We ran ωB97M-V//ωB97X-D3(BJ) on gaseous ZrH3 (name: zirconium trihydride) (remark: not checked against measurements) and found that its vertical ionization energy is 7.65 eV, its adiabatic ionization energy is 7.41 eV and its vertical electron affinity is 0.51 eV.
When polarite (BiPbPd2) (after r2SCAN structural relaxation, unit cell with b < a < c) is calculated with r2SCAN, the ballistic conductance per area (across the (111) plane) is 0.388 ×10¹⁵ S/m².
When the removal of one surface atom as H2O(g) on initially clean w-ZnO(10-10) with 17.9 × 10¹⁴ adsorbed H atoms/cm² (1.34 nm² surface cell) is calculated with r²SCAN+rVV10 (remark: not checked against measurements; a rebuilt layer, which a real surface needn't reach; an upper bound), the removal energy (at the easiest site found, with any ligands taken from the surface) is 0.73 eV.
We ran PBEsol on hydrogen at the asymmetric Σ9 (111)/(-1-15)[1-10] tilt boundary in face-centered cubic copper (areal solute density 1/1.00 nm⁻²) (remark: the same calculation in r2SCAN missed its lab check) and found that its segregation energy from an interstitial site in bulk Cu (negative if bound) (most stable site) is -0.08 eV.